Calculated properties

amorphous In-Ga-Zn-O (In:Ga:Zn = 2:1:1), O atom (bonded to 1 In, 1 Ga and 1 Zn; 3.32 Å from the defect) at interstitial H (charge -1; as H on metal; nearest metals Zn at 1.7 Å, In at 2.0 Å, Ga at 2.7 Å, In at 3.2 Å and In at 3.3 Å) by LAK on r2SCAN geometries (remark: such values missed their lab check; a learned potential made the glass; usually not the lowest form at this charge) -> quadrupole coupling C_Q of ¹⁷O 4.51 MHz
RuO(C2H5)F3* + H* → RuOF3* + C2H6* step on the (0001) surface of Ru by RPBE//rev-vdW-DF2 (remark: only an estimate, as no saddle converged) -> activation barrier from the separately adsorbed reactants 1.02 eV
amorphous TiO2 with 4.1 OH per nm², reaction [C4H11O3P]* + Ru(tmm)(CO)3 → [C4H11O3P]Ru(tmm)(CO)2* + CO (Ru(tmm)(CO)3 = tricarbonyl(trimethylenemethane)ruthenium) at a full inhibitor layer of butylphosphonic acid (bound by BuPO3H2 + OH* → PC4H10O3* + H2O; 3.4 per nm²), 1.46 nm² cell by optB88-vdW//r2SCAN+rVV10 (remark: not checked against measurements; an unconfirmed saddle; one patch of a glass that a learned potential made) -> transition-state energy (relative to the separated reactants) 0.72 eV, activation barrier (from the adsorbed state) 1.67 eV
bare Cu(111), reaction CHO2* + H2 → HCOOH + H* at a full inhibitor layer of HCOOH (bound by HCOOH → CHO2* + ½ H2; 6.7 per nm²), 1.48 nm² cell by optB88-vdW//r2SCAN+rVV10 (remark: r2SCAN+rVV10 missed its lab check on layers' densities and losses) -> activation barrier (from the adsorbed state) 0.63 eV, transition-state energy (relative to the separated reactants) 0.51 eV, reaction energy (from the separated reactants to the adsorbed products) -0.49 eV, reaction energy (from the separated reactants to the separated products) 0.50 eV, desorption energy of the gaseous product 0.99 eV
Si, copper–zinc complex (Cu(i)–Zn(Si)), charge +1, spin 1, about C3v symmetry, nucleus: Si with 1 Zn at 2.27 Å and 3 Si at 2.33 Å, 4.11 Å from the atom with the most spin by HSE (remark: the ground state is unsure; probably depends on the cell's size; the isotropic part lacks core polarization) -> principal ²⁹Si hyperfine value (smallest in size) 5.45 MHz, principal ²⁹Si hyperfine value (middle in size) 5.45 MHz, principal ²⁹Si hyperfine value (largest in size) 8.21 MHz
clean Co(0001), tetrakis(dimethylamido)titanium adsorbed, slab cell with a surface area of 0.84 nm² by transition-state theory on rev-vdW-DF2//r2SCAN+rVV10 (remark: this method missed its lab check on desorption; crowded by its periodic images) -> Arrhenius activation energy of molecular desorption (250 °C) 1.71 eV, log10 of the rate constant of molecular desorption in s⁻¹ (150 °C) 2.1, log10 of the rate constant of molecular desorption in s⁻¹ (250 °C) 6.0, log10 of the rate constant of molecular desorption in s⁻¹ (350 °C) 8.6, log10 of the rate constant of molecular desorption in s⁻¹ (450 °C) 10.5
clean W(110), reaction Mo(cht)(CO)3 → Mo(cht)(CO)3* (between the inhibitors; Mo(cht)(CO)3 = tricarbonyl(cycloheptatriene)molybdenum) at a full inhibitor layer of 3-hexyne (bound by hexyne → C6H9* + ½ H2; 3.4 per nm²), less one molecule per cell,, surface cell area 1.48 nm², p = 10 Pa by transition-state theory on optB88-vdW//r2SCAN+rVV10 (remark: not checked against measurements; from a constrained structure, not a true saddle; the top may be a constrained point on the way into the layer; with estimated vibrations) -> Arrhenius activation energy of the reaction from the adsorbed state (250 °C) 0.71 eV, log10 of the rate constant of the reaction from the adsorbed state in s⁻¹ (250 °C) 6.7, log10 of the reverse rate constant in s⁻¹ (250 °C) -12.6, log10 of the reaction probability per collision (250 °C) -5.1
the gas-phase reaction IrI3 → IrI2 + I by PBE0-D3(BJ) (remark: not checked against measurements; a ground state's spin is unsure; spin-orbit coupling is treated only roughly) -> reaction enthalpy at 298 K 170.3 kJ/mol, reaction entropy at 298 K and 1 bar 105 J/(mol K)
LaMgSi2 in I41/amd, DFT-r2SCAN optimised crystal structure by HSE06 + Boltzmann transport with a constant mean free path (remark: the same calculation in r2SCAN missed its lab check; so anisotropic that a polycrystal's value can lie far from the mean) -> ordinary weak-field Hall coefficient at 295 K (negative if electron-like) (field along a) -2.86 ×10⁻¹⁰ m³/C, ordinary weak-field Hall coefficient at 295 K (negative if electron-like) (field along c) -4.20 ×10⁻¹⁰ m³/C, ordinary weak-field Hall coefficient at 295 K (negative if electron-like) (averaged over directions) -3.30 ×10⁻¹⁰ m³/C
zinc-blende InP in F-43m, vacancy of In next to a vacancy of P, charge -1, spin 1/2, about C3v symmetry, nucleus: In with 4 P at 2.55 to 2.58 Å, 4.06 Å from the atom with the most spin, mean of 3 alike by DD-PBE0 on HSE06 geometries (remark: this charge is never the stable one; the isotropic part lacks core polarization) -> isotropic ¹¹⁵In hyperfine coupling a 52.5 MHz, axial ¹¹⁵In hyperfine coupling b (A∥ = a + 2b) 3.57 MHz
amorphous In-Ga-Zn-O (In:Ga:Zn = 3:1:2), O atom (neighbours Ga at 1.88 Å (which has 4 O), Zn at 1.90 Å (4 O), Zn at 1.95 Å (4 O), Zn at 2.10 Å (4 O)), quenched structure 4, no defects, broadening of 1 eV, energy axis shifted so the ZnO peak matches experiment by LAK with a full core hole on r2SCAN geometries (remark: such values missed their lab check; a learned potential made the glass) -> onset of the O K-edge absorption (where the cross-section reaches 0.25 Mb) 532.58 eV, centroid of the O K-edge absorption (over 528 to 548 eV) 538.69 eV, peak energy of the O K-edge absorption (1st of 2 peaks) 537.3 eV, peak energy of the O K-edge absorption (2nd of 2 peaks) 544.7 eV
Zn-O cleavage step in wet etching of In, Ga, Zn or Sn oxide (e.g. IGZO or ITO) with aqueous HCl (cluster model Zn(OH)(H2O)2-OSn(OH)3), 3 more waters included explicitly, 1 mol dm⁻³ etchant with its components already associated, metal first takes up the new ligand by ωB97M-V/SMD//B3LYP-D4 (remark: this method missed its lab check; the metal has fewer neighbors than in many solids, so may react far more easily than its film; the metal may hold too few waters; ωB97M-V's barriers on metals are below measured ones; forms with a further bridge, which can be much lower, were left out) -> Gibbs energy barrier at 25 °C (largest rise from the reactants or any minimum reached first) 21.2 kJ/mol, log10 of the Eyring rate per bond in s⁻¹ (25 °C, 1 mol/L of preassociated etchant) 9.1